DFT results

[PBE+U+D3(BJ)] monoclinic CuInF4(100) slab (C2/m, #12), 10.3 Å thin film: work function φ = 5.60 eV
[PBEsol] Ga3As2Sb (Imm2), (100) surface, 4.1 Å film: theoretical minimum direct band gap = 1.496 eV
[LDA] tetragonal bismuth oxysulfide(100) slab (I4/mmm, #139), 5.7 Å thin film: theoretical electronic band gap = 0.00 eV
[PBE] jacobsite (manganese ferrite) (remark: not the ground state; doubtful): density of states within about 0.4 eV of the Fermi energy = 1.040 states/eV per atom, spin polarization ratio near the Fermi energy = -4.62 %
[r2SCAN] lautite (CuAsS), neutral antisite S on the Cu sublattice, 24-atom simulation cell: density of states within about 0.4 eV of the Fermi energy = 0.262 states/eV per atom
[PBE] monoclinic ordered Hf0.5Zr0.5O2(010) slab (P2_1/m, #11), 3.6 Å thin film: IP = 6.08 eV
[LDA] majindeite (Mg2Mo3O8), neutral O monovacancy (next to 2 Mg and 2 Mo), 26-atom supercell, elemental reference states (remark: doubtful: it includes the strain energy of another functional's geometry): E_form = 5.93 eV
[PET-OMAD-S (machine-learned potential)] monoclinic Sc2In3AlN6 (C2/m, #12): bulk elastic modulus = 190 GPa
[PBEsol] hexagonal Mg3Sn (P6_3/mmc, #194), neutral interstitial Mg, Sn-rich limit, 24-atom supercell: E_form = 1.84 eV
[PBEsol] monoclinic ordered In0.2Ga0.4Al0.4As (Cm, #8), neutral Al monovacancy (site 1 of 2), 30-atom simulation cell (remark: doubtful: the moment doesn't fit the electron count, so bands are partly filled on this k-mesh): theoretical energy gap between occupied and unoccupied states = 0.000 eV
[PBE] rhombohedral InAg3O2 (R-3m, #166): density of states within about 0.4 eV of the Fermi energy = 0.107 states/eV per atom, isotropic shear modulus μ (Hill approximation) = 4.88 GPa, VRH-averaged elastic modulus E = 14.10 GPa, elastic tensor component C11 = 45.08 GPa, elastic tensor component C12 = 33.80 GPa, elastic tensor component C13 = 44.97 GPa
[PET-OMAD-S+D3(BJ) (machine-learned potential)] γ-zinc chloride, sheet, N = 5 layers: energy of cleavage = 0.27 J m⁻²
[PBEsol] rhombohedral ScBiAlGaO6 (R3, #146): mean high-frequency relative permittivity = 5.426, directionally averaged long-wavelength refractive index = 2.329, double refraction (ne − no) = -0.038
[HSE06] rhombohedral YInTeSe(11-20) slab (R3m, #160), 6.3 Å thin film: conduction band minimum below the vacuum level = 2.89 eV
[r2SCAN] 1T-hafnium disulfide: me* = 0.58 m0
[revPBE] HgZnSeTe (R3m) (remark: doubtful: it includes the strain energy of another functional's geometry): E_form = -0.32 eV atom⁻¹
[PBEsol] orthorhombic IrNiGeSi(110) slab (Pmm2, #25), 9.1 Å thin film: E_surf = 1.17 J m⁻²
[MACE-MPA-0 (machine-learned potential)] hexagonal ordered Ge1.5Si1.5N4 (P-6, #174), neutral interstitial Ge, 28-atom supercell, elemental reference states: E_form = 3.91 eV
[PBEsol] tetragonal LiBeAs(001) slab (P4/nmm, #129), 12.1 Å thin film (remark: doubtful: it includes the strain energy of another functional's geometry): E_surf = 0.36 J m⁻²
[PBE] tetragonal Fe2Ni (I4/mmm, #139), Pt dopant on a Fe site, -2% biaxial strain in the (001) plane, 1/18 doping: substitution energy = -0.25 eV
[PBE] CdTe, (110) film, about 9 Å thick, with Se for the outermost Te: IP = 5.38 eV
[PBEsol] tetragonal ordered Si0.25Ge0.75 (P-4m2, #115), neutral Si monovacancy, 32-atom simulation cell (remark: doubtful): net magnetic moment of the simulation cell (spin only) = 0.410 μ_B, maximum spin magnetic moment on a single atom = 0.017 μ_B
[PET-OMat-S (machine-learned potential)] orthorhombic LaAu(010) slab (Cmcm, #63), 5.7 Å thin film: E_surf = 0.54 J m⁻²
[PBE] trigonal CoNiCu (P3m1, #156): lattice constant a = 2.504 angstrom, c = 6.207 angstrom
[PBEsol] rhombohedral ordered K0.5Li0.5TaO3 (R3, #146) (remark: doubtful): hole conductivity effective mass (directional harmonic mean) = 1.941 m0
[PBE] 3C-SiC (F-43m), P substituting for C, 3.7% P: lattice constant a = 4.409 angstrom, average distance from the dopant site to its 4 nearest neighbors = 2.154 angstrom, volume change per atom = 2.066 %
[PBE] bcc indium(001) slab, 11.5 Å thin film: density of states within about 0.2 eV of the Fermi energy = 0.543 states/eV per atom
[r2SCAN] AlCu (R-3m): density of states within about 0.4 eV of the Fermi energy = 0.306 states/eV per atom
[r2SCAN] tetragonal SrCu2Sb2 (P4/nmm, #129): density of states within about 0.2 eV of the Fermi energy = 0.293 states/eV per atom
[PBEsol] ordered In0.5Ga0.5Se0.25S0.75, sheet: E_form = -0.55 eV atom⁻¹
[GLLB-SC] W2SSe2Te (Cm): hole conductivity effective mass (directional harmonic mean) = 0.984 m0
[PBEsol] trigonal Mg3STe2 (P3m1, #156): lattice constant a = 4.354 angstrom, c = 10.76 angstrom